First-principles data

- AlBAs2 (P-4m2, #115), -0.8% uniaxial strain along [001]: r²SCAN a 3.668 Å, c lattice constant 5.374 Å, density ρ 4.310 g/cm^3, average nearest-neighbor distance ⟨d_NN⟩ 2.221 Å, shortest B–neighbor distance in the first coordination shell 2.162 Å, maximum distance from B to its first-shell neighbors 2.162 Å
- In2CH2 (P-3m1): r²SCAN density ρ 4.650 g/cm^3, average nearest-neighbor distance ⟨d_NN⟩ 1.849 Å, a 3.526 Å, c lattice constant 8.079 Å, H-site bond length averaged over the 7 nearest neighbours 3.060 Å
- wurtzite-derived Zn2PN3, +2% uniaxial strain along [100]: r²SCAN lowest ω_opt(Γ) (< 0 if imaginary) 130.2 cm^-1, average high-frequency dielectric constant 5.035, zero-frequency electronic refractive index (directional average) 2.244
- SrSiAs2 (I-42d, #122): HSE calculated direct gap E_g,dir 1.746 eV